## Sc₅Co₄Pb in P4/mmm
vdW-DF-cx results
electronic density of states near the Fermi level (within about 0.2 eV): 0.521 states/eV per atom
spin polarisation of the electronic states near the Fermi level: 7.13 %
maximum local spin moment: 0.351 Bohr magnetons